When the reaction CH3CH(CH3)OH* → CH3CH(CH2)OH* + H* on Ru(0001) precovered with 1.9 (EtCp) per nm² (1.59 nm² cell) is calculated with harmonic transition-state theory on r2SCAN+rVV10//rev-vdW-DF2 (remark: the same calculation in rev-vdW-DF2 missed its lab check on clean surfaces' barriers; may be too fast, as any rise to the separated fragments isn't counted), the log10 k_fwd (s⁻¹) at 200 °C is 4.7, the log10 k_fwd (s⁻¹) at 300 °C is 6.0 and the log10 k_fwd (s⁻¹) at 400 °C is 6.9.

We ran harmonic transition-state theory on r2SCAN+rVV10//rev-vdW-DF2 on the reaction Mo(PhEt)* → Mo(cyclo[C(CHCH3)CHCHCHCHCH])* + H* on Mo(110) (PhEt: ethylbenzene) (remark: the same calculation in rev-vdW-DF2 missed its lab check on barriers) and found that its log10 k_fwd (s⁻¹) at 200 °C is 9.6, its log10 k_fwd (s⁻¹) at 300 °C is 10.1, its log10 k_fwd (s⁻¹) at 400 °C is 10.5 and its log10(k_rev/s⁻¹) at 300 °C, per site at unit coverages is 3.7.